Simulation summary

the AgInSe2(101) (I-42d)/CuBSe2(101) (I-42d) interface was studied in r²SCAN+rVV10 with HSE06 band edges, where its valence offset (film less substrate) equals -0.287 eV and its conduction offset (film less substrate) equals -1.75 eV.